## Zn2SSe (R3m)
SevenNet-l3i5 (machine-learned potential) results
relative total energy (P3m1 phase taken as zero): -1.42 meV atom⁻¹

## Gd4 Ge1 Sb7 (P1)
PBE+U results
total magnetic moment per atom: 0.00 Bohr magnetons per atom

## spinel tin nitride, at 6 GPa
PBEsol results
effective mass of electrons: 0.12 m_e

## Ta2WMo2C5 (P3m1)
PET-OMAD-S (machine-learned potential) results
minimum optical phonon frequency ω_min at the Γ point (imaginary modes negative): 80.64 cm^-1

## Be2RuPt (P4/mmm), at 4 GPa
CHGNet 0.3.0 (machine-learned potential) results
minimum optical phonon frequency ω_min at the Γ point (imaginary modes negative): 63.64 cm^-1

## Si3 Sn1 (P3m1), at 6 GPa
r²SCAN results
volume strain εV: -6.699 %

## Mn2 S2 Tl1 (I4/mmm)
PBEsol results
remark: without LO-TO splitting
highest Γ-point phonon frequency: 392 cm^-1

## 4H-gold (P6_3/mmc)
MACE-MPA-0 (machine-learned potential) results
minimum optical phonon frequency ω_min at the Γ point (imaginary modes negative): 28.59 cm^-1

## Al1 N4 Sc1 Y2 (P2/m)
HSE03 results
computed lowest direct band-gap energy E_dir: 1.047 eV

## In1 N5 Sc3 Y1 (R3m)
PET-OMat-S (machine-learned potential) results
remark: without LO-TO splitting
highest Γ-point phonon frequency: 610 cm^-1

## CsCl-type lithium auride
PBEsol results
remark: doubtful
V/N: 14.7 Å^3/atom

## β-lithium phosphate, +0.8% uniaxial strain along [001]
HSE06@PBE results
computed lowest direct band-gap energy E_dir: 7.757 eV
measured: unstrained Li3PO4 (γ, Pnma): band gap 8.0 eV (single crystal)

## PtCu5 (P-3m1)
PBEsol results
formation energy per atom: -0.03 eV/atom

## NaCl-type cadmium selenide, +2.4% uniaxial strain along [111]
PET-OMat-S (machine-learned potential) results
strain energy per atom: 3.095 meV atom⁻¹
uniaxial normal stress (compression negative): 1.770 GPa

## Pd3PtGe2V2 (Pm)
RPBE results
DOS(EF): 0.806 states/eV per atom
DOS spin polarization near EF: 58.41 %
maximum spin magnetic moment on a single atom: 1.353 μ_B

## KMgSb (P4/nmm), on the lattice of KMgBi
PBEsol results
elastic modulus C33: 25.12 GPa
elastic modulus C44: 11.35 GPa
νH: 0.195